DFT results

Compound	Functional	Remark	ΔE$_{diss}$(0 K) [eV]
the gas-phase dissociation SnH3(NEt2)⁺ → SnH3 + NEt2⁺ (rearranged)	ωB97M-V//ωB97X-D3(BJ)	not checked against measurements	0.30